Simulation summary

## the gas-phase dissociative electron attachment e⁻ + Pd(hfac) → Pd⁻ + hfac, hfac: hexafluoroacetylacetonato
B2GP-PLYP-D3(BJ)//ωB97X-D3(BJ) results
remark: not checked against measurements
thermochemical threshold E_th(0 K): 2.65 eV

## 5-layer WS2 with AbA CaC AbA CaC AbA stacking, atomic planes listed from the bottom, A/B/C for anions and a/b/c for cations
HSE06 on r²SCAN+rVV10 geometries results
remark: not checked against measurements
average electrostatic potential at the atoms of layer 2 relative to those of layer 1 (layers numbered from the bottom): 54.0 mV
average electrostatic potential at the atoms of layer 3 relative to those of layer 2 (layers numbered from the bottom): -48.3 mV
average electrostatic potential at the atoms of layer 4 relative to those of layer 3 (layers numbered from the bottom): 48.3 mV
average electrostatic potential at the atoms of layer 5 relative to those of layer 4 (layers numbered from the bottom): -54.0 mV

## clean (10-10) surface of GaN following HCl adsorption to a coverage of 2.0 molecules/nm², surface area of 0.99 nm² per cell
r²SCAN+rVV10 results
number of broken back bonds per cell: 0.0

## the gas-phase dissociative electron attachment e⁻ + AlCl3(C2H4) → AlCl2(C2H4) + Cl⁻
r²SCAN-D4//ωB97X-D3(BJ) results
remark: not checked against measurements
thermochemical threshold E_th(0 K): 0.69 eV

## AlH3 adsorbed on Al/Co-terminated CoAl(110)
rev-vdW-DF2 results
change in zero-point energy upon adsorption: 0.05 eV
q_ads (Bader): 0.41 e
change in work function due to adsorption of one adsorbate per 0.91 nm²: -0.10 eV
highest harmonic vibrational frequency of the adsorbate: 1907 cm⁻¹

## single Cu adatom at an A-type step on Cu(111) with 50% Ta in the edge row, at every other site
r²SCAN+rVV10 results
remark: this method missed its lab check on barriers; the added element's arrangement is assumed
activation energy for adatom hopping on the upper terrace: 0.068 eV
diffusion barrier for hopping along the lower step edge: 0.396 eV
downhill hopping barrier across the step, from the upper edge: 0.376 eV
ΔE_ES for the hopping mechanism, E_TS(descent) − E_TS(terrace): 0.022 eV
energy barrier for an adatom at the upper step edge to descend by exchange with a step-edge atom: 0.086 eV
Ehrlich–Schwoebel barrier for exchange (step-descent saddle energy minus terrace saddle energy): -0.268 eV

## amorphous In-Ga-Zn oxide (In:Ga:Zn = 5:1:6), In atom (neighbours O at 2.13, 2.15, 2.15, 2.20, 2.22 and 2.42 Å; nearest metal Zn at 3.02 Å; 4.27 Å from the defect) at an O vacancy (charge +1; the missing O was bonded to 1 In, 1 Ga and 2 Zn; nearest metals Zn at 1.8 Å, Zn at 1.8 Å, In at 2.6 Å, Ga at 2.9 Å and Zn at 3.5 Å)
HSE06 on r²SCAN geometries results
remark: a learned potential made the glass; it may ionize in a larger cell; this form is never the stable one in HSE06
spin-up minus spin-down s-electron count in the atomic PAW sphere: 0.002 electrons
p-orbital spin population in the atom's PAW sphere: 0.000 electrons
d-orbital spin population in the atom's PAW sphere: 0.000 electrons

## clean Mo(110), inhibitor layer of benzaldehyde (bound by benzaldehyde → C7H5O* + ½ H2), A = 1.54 nm² per cell
rev-vdW-DF2//r²SCAN+rVV10 results
remark: r2SCAN+rVV10 missed its lab check on layers' densities and losses
saturated surface coverage, with filling stopped when sites run out or the energy gain per further molecule is more than 2.0 eV below that of the first: 2.0 molecules per nm²

## rutile TiO2 with 2 Ti replaced by B and 1 oxygen vacancy in a supercell of 8 formula units, stress-free P1 structure, lowest-energy arrangement identified
GGA-PBEsol results
remark: not checked against measurements; the rutile cell is probably only metastable
min. optical phonon freq. at Γ (23 atoms/cell, no NAC): 111 cm⁻¹
maximum optical phonon frequency at Γ (23-atom cell, LO–TO splitting neglected): 1271 cm⁻¹

## diamond (100) surface, initially bare with (2×1) symmetric dimers, with 11.9 × 10¹⁴ H atoms/cm² adsorbed, reaction 1/2 H2(g) → H(surface), surface area of 1.01 nm² per cell
rev-vdW-DF2//r²SCAN+rVV10 results
remark: r2SCAN+rVV10 missed its lab check on metals; r2SCAN+rVV10's magnetism here may be an artefact
cumulative average reaction energy up to this coverage, starting from zero: -1.90 eV
mean energy of reaction for raising the coverage from 7.9 per nm² to this value: -1.83 eV

## TiO2 in its rutile form, (110) film clamped to the lattice of RhO2, space group Cmm2
r²SCAN+rVV10 results
remark: not checked against measurements
average distance from Ti to its bonded neighbors: 1.948 Å
minimum bond length around Ti: 1.880 Å
effective coordination number of Ti: 5.6
Δr_max(Ti) from the ideal site: 0.15 Å
Δr_max(O) from the ideal site: 0.01 Å

## vapor-phase conversion of NiCl2 into NiH(OH)Cl2 via H2O oxidative addition
ωB97M-V//ωB97X-D3(BJ) results
remark: this method missed its lab check on activation energies
ΔH‡ (298 K, triplet path, vs. separated reactants): 311.0 kJ/mol

## gaseous CrI2, name: chromium diiodide
B2GP-PLYP-D3(BJ)//ωB97X-D3(BJ) results
remark: not checked against measurements; probably a little low, as the bonds to iodine come out too short
vertical electron affinity (VEA): 2.70 eV
vertical detachment energy (VDE) of the anion: 3.07 eV

## single gas-phase pair of neutral Cu and Tc atoms, ΔE = E_pair − ΣE_atom, lowest electronic state identified
scalar-relativistic CCSD(T) results
remark: not checked against measurements; less sure, as one determinant describes the pair poorly
interaction energy at a separation of 0.9 Å: 194.2 eV
interaction energy at a separation of 1 Å: 119.9 eV
interaction energy at a separation of 1.1 Å: 74.85 eV
interaction energy at a separation of 1.2 Å: 46.99 eV
interaction energy at a separation of 1.5 Å: 12.03 eV

## reaction Ta((CH3)3CN)(N(CH3)2)2* → Ta(N(CH3)2)2* + (CH3)3CN* on N-terminated ε-TaN(10-11)
optB88-vdW//rev-vdW-DF2 results
remark: the same calculation in rev-vdW-DF2 missed its lab check; the saddle has no imaginary mode on a rigid slab
reaction barrier measured from the adsorbed reactant: 1.09 eV

## gaseous TiCl2(acac), name: (acetylacetonato)dichlorotitanium
ωB97M-V//ωB97X-D3(BJ) results
remark: not checked against measurements
adiabatic ionization energy (AIE): 7.06 eV

## Ru deposition on an Ru(0001) substrate by thermal ALD with sequential exposures to Ru(CH2CHCHCH2)(CO)3 and then HCOOH, doses: 10 Pa for 2 s then 100 Pa for 10 s, with 5 s purges
a mean-field microkinetic model on optB88-vdW//rev-vdW-DF2 (worse than guessing on published processes) results
remark: this model missed its lab check; the precursor already loosens a ligand as it lands; the model has no sink for the precursor's carbon, so any that stays limits growth; self-limited growth
net Ru loading per cycle at T = 400 °C: 4.0 atoms/nm²

## the bcc Mo(110) / 7.8 N atoms per nm² / fcc Cu(111) junction, listed from the bottom up, matched at 11:14 surface cells, strained by up to 1.7%, each crystal's close-packed rows turned from the last one's by 4°
RPBE results
remark: the same calculation in r2SCAN missed its lab check; an idealized interface
lowest work of separation over all cuts: 1.33 J/m2

## gas-phase elimination of an atomic hydrogen anion from Co(O)H⁻ to leave CoO
ωB97M-V//ωB97X-D3(BJ) results
remark: not checked against measurements; the double hybrid and the other functionals disagree
E_diss at 0 K: 4.06 eV

## KNbO3 perovskite, (001) film at +2% biaxial strain, space group Amm2, pseudocubic axes a ≤ b, single domain at 0 K and fixed strain
r²SCAN+rVV10 with PBEsol's Born charges and ε∞ results
remark: this method missed its lab check; the cell is polar, so this may be a frozen ferroelectric's response
through-thickness large-signal dielectric constant κ for a ±1 MV/cm field swing: 93.1
electric-field-induced polarisation normal to the film plane at 1 MV/cm: 8.15 μC/cm²
dielectric energy storage density under a field of 1 MV/cm perpendicular to the film: 3.87 J/cm³

## gaseous ZnH(OiPr), name: hydrido(isopropoxo)zinc
binary-encounter-Bethe (BEB) theory on Hartree-Fock orbitals with an ωB97M-V threshold results
remark: not checked against measurements
maximum total ionisation cross section by electron impact: 12.9 Å²
position of the maximum in the electron ionisation cross-section: 82 eV

## Si–O scission in Si(OH)F2-OH by HF2⁻(aq), 3 additional explicit water molecules, 1 M etchant, associative mechanism
LC-ωPBE-D3(BJ)/SMD//B3LYP-D4 results
remark: this method missed its lab check
relative Gibbs energy of the pre-reactive complex (25 °C, separated reactants as zero): 4.9 kJ/mol
Gibbs free energy of the first transition state (Si-F bond formation) relative to the separated reactants at 25 °C: 24.5 kJ/mol
ΔG(INT1, adduct) at 25 °C relative to separated reactants: -2.1 kJ/mol
relative Gibbs energy of TS2 (Si-O formation and H transfer, 25 °C, separated reactants = 0): 30.9 kJ/mol
ΔG(separated reactants → adduct Int2) at 25 °C: 18.3 kJ/mol
Gibbs free energy of TS3 (Si-O bond cleavage and H transfer) relative to the separated reactants at 25 °C: 33.4 kJ/mol

## 50° (1 2 -5)/(-1 1 -4) asymmetric grain boundary in Os2Al3-type Ru2Al3
LAK + Landauer transport results
remark: the same calculation in r2SCAN missed its lab check on pure metals' clean boundaries; a form of nearly equal energy has another resistance; may not be converged
specific resistance: 3.17 fΩ m²
average reflection probability R for electrons incident from the (1 2 -5) grain: 60.2 %
average reflection probability R for electrons incident from the (-1 1 -4) grain: 59.2 %
ballistic Landauer conductance per unit area: 0.1883 ×10¹⁵ S/m²

## Au (single atom) / free-standing pristine 1L 1H-WSe2
r²SCAN+rVV10 results
remark: not checked against measurements
penetration barrier through the sheet from the landing site: 4.33 eV